Calculated properties

Q: What does r²SCAN give for an O vacancy with added 2 F near the interface of La-doped HfO2/SiO2 on Si(001) (d = 0.2 Å into a-HfO2 from the first SiO2/HfO2 interface (interface 2)) (remark: one site in one model; includes a wider rearrangement of the stack; a lower structure may be missing; not checked against measurements)?
A: The binding energy (positive if bound) relative to 2 separate atoms of interstitial F 4.0 Å into the amorphous HfO2 (Fermi level at the VBM of Si) is 1.41 eV, the binding energy (positive if bound) relative to 2 separate atoms of interstitial F 4.0 Å into the amorphous HfO2 (Fermi level at mid-gap of Si) is 1.41 eV and the binding energy (positive if bound) relative to 2 separate atoms of interstitial F 4.0 Å into the amorphous HfO2 (Fermi level at the CBM of Si) is 1.41 eV.